Simulation summary

With LDA, we obtain for MgCuAg (space group Imma) a density of states within about 0.4 eV of the Fermi level of 0.375 states/eV per atom.
Calculations on a (100)-oriented surface of PdNiGe₂ (space group Pmn2₁) (film 3.6 angstroms in thickness) with RPBE yield a density of states within about 0.4 eV of the Fermi level of 0.590 states/eV per atom.
Calculations on Ge at the N position (next to 1 Al) in InAl₂N₂P (space group P3m1) (1 out of 8) with PBEsol yield a density of states within about 0.4 eV of the Fermi level of 0.165 states/eV per atom.
Calculations on neutral O at an interstitial site in ZrTa₄C₅ (space group C2/m) (30-site supercell) with r2SCAN yield a density of states within about 0.4 eV of the Fermi level of 0.256 states/eV per atom.
With PBEsol, we obtain for As at the O position in RuO₂ (space group P4₂/mnm) (1 out of 16) a density of states within about 0.4 eV of the Fermi level of 0.646 states/eV per atom.
Calculations on Pt at the Pd position in β1-ZnPd (1 out of 16) with PBE yield a density of states within about 0.4 eV of the Fermi level of 0.246 states/eV per atom.
Calculations on FeNiB (space group Fmmm) with r2SCAN yield a density of states within about 0.4 eV of the Fermi level of 0.594 states/eV per atom, a spin polarisation near the Fermi level of -42.15 % and a largest spin moment on one atom of 2.372 μB.
Calculations on a neutral N vacancy in Hf4C3N (space group R-3m) (32-atom cell) with r2SCAN+SOC yield a density of states within about 0.4 eV of the Fermi level of 0.167 states/eV per atom.
Calculations on In at the Mo position (site 1 of 2) in δ-MoN (space group P6₃mc) (1 out of 16) with r2SCAN yield a density of states within about 0.4 eV of the Fermi level of 0.383 states/eV per atom.
Calculations on In substituting for Si (next to 2 Mo, 6 Si and 4 Ti) in TiMoSi2 (space group Pmm2) (1 in 16) with LDA yield a density of states within about 0.4 eV of the Fermi level of 0.505 states/eV per atom.
With r2SCAN, we obtain for neutral antisite Pt on the Pd sublattice (6-fold site) in Ti₃Pt₂Pd₃Si₈ (space group Pm) (32-site supercell) a density of states within about 0.4 eV of the Fermi level of 0.424 states/eV per atom.
With LDA, we obtain for Hg at the In position in AgInOSe (space group I2₁2₁2₁) (12.5% Hg doping) a density of states within about 0.4 eV of the Fermi level of 0.192 states/eV per atom.
Calculations on Ti₂VPt (space group Fm3̄m) with PBEsol yield a density of states within about 0.4 eV of the Fermi level of 0.935 states/eV per atom, a spin polarisation near the Fermi level of -33.85 % and a largest spin moment on one atom of 0.785 μB.
With r2SCAN, we obtain for Co2HfSi2 (space group I4/mmm) a density of states within about 0.4 eV of the Fermi level of 0.467 states/eV per atom.
Calculations on a neutral missing O atom in BiRuO₃ (space group R3c) (30-site supercell) with PBE (remark: doubtful) yield a density of states within about 0.4 eV of the Fermi level of 0.630 states/eV per atom.
With r2SCAN, we obtain for TaNb₃Co₈ (space group R3m) a density of states within about 0.4 eV of the Fermi level of 1.397 states/eV per atom.
Calculations on B2 CoAl with PBE (remark: doubtful: the average over energy may be far from the value at the Fermi level itself, and can even change the other way) yield a density of states within about 0.4 eV of the Fermi level of 0.444 states/eV per atom.
Calculations on PbCaRu₂O₆ (space group I4̄2m) with LDA yield a density of states within about 0.4 eV of the Fermi level of 0.723 states/eV per atom, a spin polarisation near the Fermi level of -15.44 % and a largest spin moment on one atom of 0.622 μB.
With PBE, we obtain for neutral antisite Ni on the Mn sublattice in Cu3Au-type MnNi₃ (32-site supercell) a density of states within about 0.4 eV of the Fermi level of 1.126 states/eV per atom, a spin polarisation near the Fermi level of -15.96 %, a net spin moment of the cell of 38 μB and a largest spin moment on one atom of 3.325 μB.
Calculations on P at the B position (10-fold site) in Fe₂Ni₂B₃ (space group C2/c) (16.7% P doping) with PBEsol (remark: doubtful: the average over energy may be far from the value at the Fermi level itself, and can even change the other way) yield a density of states within about 0.4 eV of the Fermi level of 0.728 states/eV per atom.
With PBE, we obtain for NbMoSe₂S₂ (space group P6̄m2) a density of states within about 0.4 eV of the Fermi level of 0.393 states/eV per atom.
With LDA, we obtain for F at the O position (site 7 of 8) in NbWTi₂O₈ (space group Pm) (12.5% F doping) a density of states within about 0.4 eV of the Fermi level of 0.484 states/eV per atom.
With PBEsol, we obtain for Ga₃PSb₂ (space group P3m1) a density of states within about 0.4 eV of the Fermi level of 0.063 states/eV per atom.
Calculations on Ta at the Nb position in NbWS₂Se₂ (space group P6̄m2) (1 out of 4) with GFN1-xTB (tight binding) yield a density of states within about 0.4 eV of the Fermi level of 0.537 states/eV per atom.